low-density amorphous InGaZnO4 (5.53 g/cm³), Ga atom (bonded to 4 O; 3.33 Å from the defect) at an O vacancy holding one H (charge -1; as H on metal; the missing O was bonded to 1 In and 2 Zn; nearest metals Zn at 1.2 Å, In at 1.9 Å, Zn at 2.1 Å, Ga at 3.1 Å and Zn at 3.7 Å) by r2SCAN meta-GGA (remark: not checked against measurements; a learned potential made the glass; metals trap two of the electrons, and in HSE06 such forms are almost never as stable as charge +1; includes a lasting rearrangement of the glass; without the cell's charged background, about 0.2 eV higher per unit of positive charge; with the core hole its sign may differ) => initial-state chemical shift of the Ga 1s binding energy from its mean in the defect-free film -0.33 eV, change in the atom's initial-state Ga 1s binding energy on introducing the defect -0.19 eV
glassy Ga2O3, Ga atom (bonded to 4 O; 3.86 Å from the defect) at interstitial H (charge -1; as H on metal; nearest metals Ga at 1.5 Å, Ga at 2.3 Å, Ga at 3.0 Å, Ga at 3.4 Å and Ga at 3.5 Å) by r2SCAN meta-GGA (remark: not checked against measurements; a learned potential made the glass; usually not the lowest form at this charge; includes a lasting rearrangement of the glass; without the cell's charged background, about 0.2 eV higher per unit of positive charge; with the core hole its sign may differ) => initial-state chemical shift of the Ga 1s binding energy from its mean in the defect-free film 0.14 eV, change in the atom's initial-state Ga 1s binding energy on introducing the defect 0.04 eV
amorphous Ga-Zn oxide (Ga:Zn = 5:1), Ga atom (bonded to 4 O; 3.94 Å from the defect) at interstitial H (charge -1; as a hydroxyl; nearest metals Zn at 2.4 Å, Ga at 2.4 Å, Ga at 2.9 Å, Ga at 3.1 Å and Ga at 3.6 Å) by r2SCAN meta-GGA (remark: not checked against measurements; a learned potential made the glass; metals trap two of the electrons, and in HSE06 such forms are almost never as stable as charge +1; includes a lasting rearrangement of the glass; without the cell's charged background, about 0.2 eV higher per unit of positive charge; with the core hole its sign may differ) => initial-state chemical shift of the Ga 1s binding energy from its mean in the defect-free film 0.21 eV, change in the atom's initial-state Ga 1s binding energy on introducing the defect 0.11 eV
amorphous oxide with a metal composition of In:Ga:Zn = 1:4:1, Ga atom (bonded to 4 O; to 5 O without the defect; 2.28 Å from the defect) at an O vacancy (charge +2; the missing O was bonded to 3 Ga; nearest metals Ga at 1.8 Å, Ga at 2.1 Å, Ga at 2.3 Å, In at 2.8 Å and Ga at 3.3 Å) by r2SCAN meta-GGA (remark: not checked against measurements; a learned potential made the glass; includes a lasting rearrangement of the glass; without the cell's charged background, about 0.2 eV higher per unit of positive charge; with the core hole its sign may differ) => initial-state chemical shift of the Ga 1s binding energy from its mean in the defect-free film 0.22 eV, change in the atom's initial-state Ga 1s binding energy on introducing the defect 0.56 eV